When an O atom (bonded to 2 In and 1 Zn; 3.39 Å from the defect) at an O vacancy holding one H (charge +1; as H on metal; the missing O was bonded to 1 Ga and 3 Zn; nearest metals Ga at 1.9 Å, Zn at 2.1 Å, Zn at 2.7 Å, Zn at 3.3 Å and Zn at 3.4 Å) in underdense amorphous InGaZnO4 of density 5.53 g/cm³ is calculated with LAK on r2SCAN geometries (remark: such values missed their lab check; a learned potential made the glass), the ¹⁷O quadrupole coupling C_Q (eQV_zz/h) is 4.09 MHz.